Calculated properties

the gas-phase reaction Ti(C5Me5)(OEt)3 → Ti(C5Me5)(OEt)2 + OEt / a collision-limit estimate on r2SCAN-D4//PBE0-D3(BJ) (remark: not checked against measurements) / log10 of the upper limit to the high-pressure-limit rate constant (s⁻¹) at 200 °C -19.5 / log10 of the upper limit to the high-pressure-limit rate constant (s⁻¹) at 300 °C -12.5 / log10 of the upper limit to the high-pressure-limit rate constant (s⁻¹) at 400 °C -7.5
fluorinated (-111) surface of monoclinic HfO2 with 18.3 F atoms per nm², reaction Hf(acac)4* → Hf vacancy + Hf(acac)4(g) at a top Hf atom (originally bonded to already come out onto the surface, 6.3 Å from its site, and has 6 F), in a rebuilt form of the surface, 1.31 nm² cell / rev-vdW-DF2//r2SCAN+rVV10 (remark: not checked against measurements; a state may be metastable; crowded by its periodic images; the surface has many rebuilt forms, and lower ones may exist; the surface is metastable, as it has a lower form) / energy cost of releasing the etch product from the surface into the gas phase 3.13 eV
Si(100)-(2×1), with one H on each dimer atom, surface Si atom (bonded to 3 Si, and to O of the adsorbate; level with the adsorbate-free surface's top heavy atom) beside reacted 2,2,6,6-tetramethyl-3,5-heptanedione (enol) (turned into C11H21O2 (with H from the slab, on Si)), coverage 0.42 per nm² / r2SCAN ΔSCF on r2SCAN+rVV10 geometries (remark: its lab check passed, but had no case like this; other products may be lower) / BE(Si 2p3/2) relative to E_vac of the surface prior to adsorption (single-line experimental calibration) 104.76 eV / binding energy offset of the silicon 2p3/2 photoemission peak from the substrate's own peak 0.91 eV / ΔBE_initial(Si 2p3/2) vs. substrate peak 0.58 eV / final-state relaxation term in BE(Si 2p3/2) − BE(substrate Si 2p3/2) 0.33 eV
monoclinic P21/c Hf0.5Zr0.5O2 with 6.25% cation-site Gd doping and 1.56% of O sites vacant for charge compensation, clamped to the polar phase's (001) plane at -3% biaxial strain, in its own lowest orientation, one quasi-random Hf15Zr15Gd2O63 cell / r2SCAN+rVV10 (remark: not checked against measurements) / one third of the trace of the static dielectric tensor at fixed strain 17.4 / ε_⊥ at constant strain (long axis ∥ film normal, twofold axis in the film plane) 15.2 / mean high-frequency relative permittivity 4.70 / lowest eigenvalue of the clamped static dielectric tensor 15.0 / intermediate principal component of the static permittivity tensor (clamped) 18.0 / largest principal static dielectric constant at fixed strain 19.1
CdCu2 Laves phase (space group P6_3/mmc, no. 194) / r2SCAN + Boltzmann transport (remark: this method missed its lab check) / electron-phonon resistivity at 373 K along [100] 8.05 micro-ohm cm / ρ_c(373 K), phonon-limited 10.5 micro-ohm cm / phonon-limited electrical resistivity at 373 K, averaged over directions 8.73 micro-ohm cm
amorphous InGaZnO4, H atom (neighbours Zn at 1.75 Å (which has 3 O), In at 1.87 Å (4 O); nearest O at 2.76 and 2.76 Å; H at 2.13 Å) at an O vacancy holding two H (charge +1; as two H on metals; the missing O was bonded to 2 In, 1 Ga and 1 Zn; nearest metals In at 2.1 Å, Zn at 2.2 Å, Ga at 2.3 Å, In at 2.7 Å and Zn at 3.1 Å) / LAK on r2SCAN geometries (remark: a learned potential made the glass; the structure isn't a minimum in HSE06; this form is never the stable one in HSE06) / s contribution to the local spin moment in the PAW sphere 0.014 electrons
bare Ru(0001), surface Ru atom (bonded to H and 9 Ru, and to Si of the adsorbate; 0.1 Å above the adsorbate-free surface's top heavy atom; one of 3 alike) beside reacted SiH3(NMe2) (split into C2H6NSi (on Ru) and 3 × H (on Ru)), coverage 0.99 per nm² / RPBE ΔSCF on r2SCAN+rVV10 geometries (remark: its lab check passed, but had no case like this; other products may be lower) / binding energy of the Ru 3d5/2 photoemission line (zero at the Fermi level, calibrated using one measured line) 279.63 eV / binding energy offset of the ruthenium 3d5/2 photoemission peak from the substrate's own peak -0.37 eV
beta-trisilicon tetranitride, Zr_Si, charge 0, atom: N with 2 Si at 1.68 to 1.69 Å and 1 Zr at 2.00 Å, 2.0 Å from the defect / PBEsol ΔSCF on r2SCAN geometries (remark: such values missed their lab check) / nitrogen 1s core-electron binding energy minus its value at the same site in the defect-free lattice -0.78 eV / N 1s core-level shift with respect to the site-averaged pristine bulk value -1.07 eV
Mo(110) (clean surface), surface Mo atom (bonded to 10 Mo, and to S of the adsorbate; level with the adsorbate-free surface's top heavy atom; one of 2 alike) beside reacted MeSH (split into CH3S (on Mo) and H (on Mo)), coverage 0.89 per nm² / PBEsol ΔSCF on r2SCAN+rVV10 geometries (remark: its lab check passed, but had no case like this; other products may be lower) / binding energy of the Mo 3d5/2 photoemission line (zero at the Fermi level, calibrated using one measured line) 227.71 eV / binding energy offset of the molybdenum 3d5/2 photoemission peak from the substrate's own peak -0.19 eV
FeF2(H2O)4⁺ (aq), octahedral, sextet / B3LYP-D4/C-PCM with no outer waters / highest harmonic vibrational frequency 3810 cm-1
wet-etch step in which HF in water breaks the Si-Sn bond of the SiGeSn cluster model SiF3-SnH3, 3 further explicit waters, etchant at 1 mol/L, associative path / r2SCAN-D4/SMD//B3LYP-D4 (remark: this method missed its lab check) / Gibbs free energy of the reactant complex relative to the separated reactants at 25 °C 27.7 kJ mol⁻¹ / ΔG(separated reactants → TS1) for Si-F formation with 2 H transfers at 25 °C 28.3 kJ mol⁻¹ / G(first intermediate, adduct) − G(separated reactants) at 25 °C 0.5 kJ mol⁻¹ / ΔG of TS2 vs. separated reactants (Si–Sn cleavage, 25 °C) 43.5 kJ mol⁻¹ / Gibbs free energy of the second intermediate (bond cleaved, new group on the central atom) relative to the separated reactants at 25 °C 28.5 kJ mol⁻¹ / free energy of the third intermediate, with the bond cleaved and a new group attached to the centre, with respect to the isolated reactants at 25 °C 19.4 kJ mol⁻¹
an interstitial H2 molecule in amorphous In-Zn oxide (In:Zn = 1:5), mean over sites beside voids, Fermi level at the conduction band minimum, against H2 gas / DFT-HSE06 (remark: a learned potential made the glass; not checked against measurements) / defect formation energy (DFE) for q = 0, H2 in molecular form 0.54 eV
CH2C(O)CHCCHC adsorbate on Ir(111) / rev-vdW-DF2 (remark: this method missed its lab check) / formation energy relative to CH4(g), H2O(g) and H2(g) 5.93 eV
ligand substitution in water (C2O4²⁻ + [In(H2O)6]³⁺ ⇌ [In(C2O4)(H2O)4]⁺ + 2 H2O), ligand, in any protonation state: oxalate / ωB97M-V/SMD//B3LYP-D4 with no outer waters (remark: this method missed its lab check; the method's mean absolute error on like measurements is 8.1 log units) / log₁₀ K_bind (25 °C) 20.5 / standard Gibbs free energy of reaction at 25 °C -116.9 kJ mol⁻¹
the intermediate in the aqueous cleavage of the Ge-O bond of Ge(OH)3-OGeH3 (a cluster model of GeO2) by acid hydrolysis with H3O⁺, 3 further explicit waters, etchant at 1 mol/L, associative path; at this point: adduct / ωB97M-V/SMD//B3LYP-D4 / Wiberg bond index (WBI) for the Ge-O bond to the departing group 0.50 / IAO partial charge of the central Ge 1.75 e / partial charge on the leaving oxygen from intrinsic atomic orbital analysis -0.78 e
the gas-phase reaction SnF → Sn + F / ωB97M(2)//PBE0-D3(BJ) (remark: spin-orbit coupling is treated only roughly) / bond dissociation enthalpy at 298 K 464.6 kJ mol⁻¹